Computed values

According to r2SCAN, As substituting for N in Mg2NF (space group I41/amd) (1 in 10) has a calculated widest band gap in the vicinity of the Fermi level of 2.532 eV and a calculated energy separation between the highest filled and lowest empty states of 2.532 eV.

According to rVV10, a 2D sheet of Hf2TaS4Se2 (space group C2/m) (1-layer slab) has a WF of 5.27 eV.

According to vdW-DF-cx, the (110) B27 TiSi surface (thickness t = 9.5 Å) has a density of states N(E) averaged over approximately E_F ± 0.2 eV of 0.569 states/eV per atom.

According to PBEsol, Y3Ga2Ge2 (space group C2/m) has a density of states N(E) averaged over approximately E_F ± 0.4 eV of 0.544 states/eV per atom, a Hill shear modulus of 49.82 GPa, a Hill-averaged Young's modulus of 124.1 GPa, a Hill-averaged Poisson ratio of 0.245, a longitudinal sound velocity v_l (polycrystalline) of 4.918 km s⁻¹ and an isotropic aggregate V_S of 2.857 km s⁻¹.